DFT results

When Si4B2O11 [C2/m] is calculated with r2SCAN+rVV10, the E_exf per unit area is 6.5 meV/Å^2. When Ta2Se [P4/nmm] is calculated with r2SCAN+rVV10, the E_exf per unit area is 34.3 meV/Å^2 and the exfoliation energy E_exf (dispersion term omitted) is 8.4 meV/Å^2. When Zr3Te4 [#164] is calculated with r2SCAN+rVV10, the E_exf per unit area is 28.9 meV/Å^2 and the exfoliation energy E_exf (dispersion term omitted) is 9.3 meV/Å^2. We ran r2SCAN+rVV10 on GaAlS3 [#159] and found that its E_exf per unit area is 20.0 meV/Å^2.